According to HSE, Zr2NbPd [P4/mmm] has a density of states within about 0.2 eV of the Fermi level of 0.664 states/eV per atom and a mean Fermi velocity of 4.751 10⁵ m/s.
At the WC level, the (10-10) surface of RbNiBr3 (rubidium nickel tribromide) [P6_3/mmc, No. 194] (12.5 Å slab) (remark: not the ground state) shows an electron affinity of 3.85 eV.
According to HSE06+D3(BJ), AgF12P2 [P-1, No. 2] has a calculated band gap of 0.00 eV.
According to HSE, the neutral point defect Y_i in As6La5Y [C2/m, No. 12] (36-atom cell, μ_i = μ_i(pure element)) (remark: doubtful: it includes the strain energy of another functional's geometry) has a formation energy of 2.38 eV.
At the HSEsol level, ordered Zr0.5Ti0.5Si2 [P-1, No. 2] shows a calculated band gap of 0.00 eV.
At the GGA-PBEsol level, the point defect Sb_Sn in a sheet of NbS6Sn2 (on 1 of 8 sublattice sites) shows a density of states within about 0.4 eV of the Fermi level of 0.206 states/eV per atom.
According to HSE, the neutral point defect V_Al in AlPtRuZn [F-43m, No. 216] (calculated in a cell of 32 atoms) has a density of states within about 0.4 eV of the Fermi level of 0.311 states/eV per atom.
According to HSE, Sb substituting for Sn (next to 2 Ge and 2 Sn) in Sn2Ge3 [C2] (1 in 12) has a substitution energy of 0.62 eV.
According to rev-vdW-DF2, Bi3Ge2SbTe8 [Cm, No. 8] has a formation energy of -0.15 eV/atom.
At the r²SCAN level, the (101) surface of BaFe2O6Sr2 [I4/mmm, No. 139] (11.3 Å slab) (remark: not the ground state) shows a surface energy of 0.77 J/m2.
According to GGA-PBEsol, CdRhYZn3 [R3m, No. 160] has a transverse speed of sound in a polycrystal of 2.596 km/s and an elastic Debye temperature of 338.7 K.
According to LDA, a sheet of HfPtS4 [C2/m] (1 layer) has an ionization energy of 6.04 eV.